{"compound": "a-InGaZnO4 obtained at a quenching rate of 270 K ps⁻¹", "system": "O atom (bonded to 2 In and 1 Zn; 3.81 Å from the defect) at interstitial H (charge +1; as a hydroxyl; nearest metals In at 2.4 Å, In at 2.6 Å, Zn at 2.8 Å, Zn at 2.8 Å and Ga at 2.8 Å)", "method": "r²SCAN", "remark": "not checked against measurements; a learned potential made the glass; without the cell's charged background, about 0.2 eV higher per unit of positive charge; with the core hole its sign may differ", "initial-state O 1s binding-energy shift (relative to its element's mean in the defect-free film) [eV]": -0.41, "initial-state O 1s binding-energy shift (relative to the same atom without the defect) [eV]": 0.09}
{"compound": "amorphous In-Ga-Zn oxide (In:Ga:Zn = 1:1:4)", "system": "O atom (bonded to 1 In, 1 Ga and 1 Zn; 2.90 Å from the defect) at an O vacancy holding one H (charge +1; as H on metal; the missing O was bonded to 1 In and 2 Zn; nearest metals Zn at 1.8 Å, In at 2.0 Å, Zn at 3.0 Å, Zn at 3.1 Å and Ga at 3.1 Å)", "method": "r²SCAN", "remark": "not checked against measurements; a learned potential made the glass; without the cell's charged background, about 0.2 eV higher per unit of positive charge; with the core hole its sign may differ", "initial-state O 1s binding-energy shift (relative to its element's mean in the defect-free film) [eV]": -0.38, "initial-state O 1s binding-energy shift (relative to the same atom without the defect) [eV]": 0.07}